At the r2SCAN+rVV10 level, a H_O center in spinel Ni₂GeO₄ (substituted fraction x = 1/16) shows a substitution energy of 3.96 eV.

At the hybrid DFT (HSE06) level, a Pt_Mo center (site 1 of 2) in alpha-NiMoO₄ (substituted fraction x = 1/4) shows a computed width of the largest electronic gap close to E_F of 1.209 eV, a computed occupied-unoccupied gap of 0.721 eV, a net magnetic moment of the simulation cell (spin only) of 8 Bohr magnetons and a maximum spin magnetic moment on a single atom of 1.708 Bohr magnetons. Experiment gives undoped NiMoO4 (C2/m) an optical gap of 2.81 eV (powder, UV-Vis diffuse reflectance).

According to PET-OMat-S (machine-learned potential), a (101̄0)-oriented hexagonal YbAuIn surface (P6̄2m) (13.5 Å thick layer) has an E_surf of 1.09 J m⁻².

At the vdW-DF2 level, a (112̄0)-oriented hexagonal CaNi₂Ga surface (P6₃/mmc) (10.2 Å thick layer) shows a vacuum work function of 4.17 eV.

At the HSEsol level, a neutral V_Se center (site 2 of 3) in monoclinic Y₆AsSe₅ (C2/m) (periodic cell with 36 atoms) shows an electronic DOS in a window of about ±0.4 eV centered on the Fermi energy of 0.418 states/eV per atom.

At the hybrid DFT (HSE06) level, a (112̄0)-oriented hexagonal TaCu₂ surface (P6/mmm) (10.5 Å thick layer) shows a vacuum work function of 5.04 eV.

At the r2SCAN+D4+SOC level, monoclinic Sr₆AuN (C2/m) shows an electronic DOS in a window of about ±0.4 eV centered on the Fermi energy of 0.721 states/eV per atom.

At the DFT-LDA level, a Ta_Pt center in cubic PtN₂ (Pa3̄) (substituted fraction x = 1/8) (remark: doubtful) shows a net magnetic moment of the simulation cell (spin only) of 0.375 Bohr magnetons and a maximum spin magnetic moment on a single atom of 0.189 Bohr magnetons.

At the DFT-LDA level, hexagonal Y₁₀In₃Te₃ (P6̄2m) shows an electronic DOS in a window of about ±0.4 eV centered on the Fermi energy of 0.836 states/eV per atom.

At the DFT (PBEsol) level, KSn2S4 (Cm) shows a formation energy of -0.64 eV per atom.

At the hybrid DFT (HSE06) level, a (010)-oriented orthorhombic V₅Co surface (Cmmm) (18.3 Å thick layer) (remark: doubtful: it includes the strain energy of another functional's geometry) shows an E_surf of 3.25 J m⁻².

At the PBEsol+SOC level, a Nb_Mo center in trigonal CsVMo₂O₈ (P3̄) (substituted fraction x = 1/6) shows a net magnetic moment of the simulation cell (spin only) of 4.999 Bohr magnetons, a maximum spin magnetic moment on a single atom of 1.372 Bohr magnetons and a max. abs. orbital moment on a single atom of 0.044 Bohr magnetons.

At the DFT (r2SCAN) level, the (010) surface of AgMnO4 (P21/c) (4.2 Å film) shows an electron affinity (EA) of 5.51 eV.

According to PET-OMat-S (machine-learned potential), triclinic Ag₂HPS₄ (P1) has a Hill shear modulus of 9.87 GPa, a VRH Young's modulus of 25.37 GPa, a ν (Hill average) of 0.285, an isotropic aggregate V_P of 2.972 km/s, a transverse sound velocity v_t of the polycrystalline aggregate of 1.629 km/s and an elastic-constant Debye temperature T_D of 196.1 K.

According to HSE12, a (101) surface slab of Ag₂Cu₃ (thickness ≈ 8 Å) has a computed E_gap of 0.00 eV.

At the DFT (r2SCAN) level, Ir substituting for Ti in ilmenite-type ZnTiO3 (R-3) (12.5% Ir) shows a lattice constant a of 5.077 Å, a lattice constant c of 13.92 Å, an average distance from the dopant site to its 6 nearest neighbors of 2.018 Å and a relative change in mean atomic volume of 0.558 %.

According to PET-OMat-S (machine-learned potential), K substituting for Ba in BaZrO3 (Imma) (1 in 8) (remark: doubtful) has a substitution energy of 3.39 eV.

According to AM05, a (100)-oriented orthorhombic Zr₂AuC surface (Cmcm) (8.1 Å thick layer) (remark: doubtful: it includes the strain energy of another functional's geometry) has an E_surf of 2.40 J m⁻².

At the DFT (PBEsol) level, a (101̄0)-oriented B8 BaO surface (9.7 Å thick layer) shows a computed smallest valence-to-conduction band gap at the same k-point of 1.013 eV. Measurements on bulk BaO (NaCl type, Fm-3m) find a smallest direct gap of 3.98 eV (single crystal, 2 K, direct gap at X point).

According to DFT (PBEsol), a neutral V_Ni center (11-fold site) in tetragonal Ni₅GeSi (P4/mmm) (periodic cell with 28 atoms) has an electronic DOS in a window of about ±0.4 eV centered on the Fermi energy of 0.462 states/eV per atom.

At the DFT (r2SCAN) level, a vanadium dopant on a Cd site (next to 3 S and 1 Te) in trigonal MgCd₂STe₂ (P3m1) (substituted fraction x = 1/8) (remark: doubtful: the cell's symmetry or starting geometry may have kept it from a lower structure) shows a computed width of the largest electronic gap close to E_F of 0.789 eV and a computed occupied-unoccupied gap of 0.000 eV.

At the HSE03 level, a (101̄0)-oriented hexagonal Mg₆RhBi₂ surface (P6̄2m) (14.0 Å thick layer) shows a computed E_gap of 0.00 eV.

According to DFT (r2SCAN), rhombohedral Ta₃W₃Mo (R3m) has an electronic DOS in a window of about ±0.4 eV centered on the Fermi energy of 0.591 states/eV per atom.

At the DFT (PBEsol) level, a (110)-oriented tetragonal Pt₂Pd surface (I4/mmm) (5.9 Å thick layer) shows an E_surf of 2.17 J m⁻².

According to hybrid DFT (HSE06), a Pb_In center (10-fold site) in monoclinic Au₆AgIn₂Sb (Cm) (substituted fraction x = 1/6) (remark: doubtful: it includes the strain energy of another functional's geometry) has a substitution energy of 0.60 eV.

At the hybrid DFT (HSE06) level, a (112̄0)-oriented rhombohedral ordered Hg₀.₇₅Zn₀.₂₅Te surface (R3m) (6.8 Å thick layer) shows an ionization potential of 5.42 eV.

At the r2SCAN+D3(BJ) level, trigonal LuIn₅C₃At₆ (P31m) shows an electronic DOS in a window of about ±0.4 eV centered on the Fermi energy of 0.212 states/eV per atom and a mixing energy relative to Lu₂CAt₂ and In₂CAt₂ in the P3̄m1 structure of -13.54 meV per atom.

According to DFT (r2SCAN), a neutral Zn vacancy in Zn3InAlSe6 (R3) (33-atom cell, from the pure elements) has an E_form of 2.60 eV.

According to DFT (PBEsol), a (101̄0)-oriented trigonal Mo₂Zn surface (P3̄m1) (11.5 Å thick layer) has an electronic DOS in a window of about ±0.2 eV centered on the Fermi energy of 0.750 states/eV per atom.

According to DFT (PBEsol), Mn substituting for Fe in FeRhPdZn (F-43m) (1 in 8) has a substitution energy of -0.39 eV.

At the DFT-LDA level, a (100)-oriented monoclinic CoNi₂Si₆ surface (C2/m) (7.6 Å thick layer) shows a vacuum work function of 5.12 eV.

According to TASK, a (001)-oriented monoclinic Na₂IrO₄ surface (C2/m) (10.4 Å thick layer) has an electronic DOS in a window of about ±0.2 eV centered on the Fermi energy of 0.540 states/eV per atom, a spin polarization P close to the Fermi level of 100 % and a maximum spin magnetic moment on a single atom of 0.488 Bohr magnetons.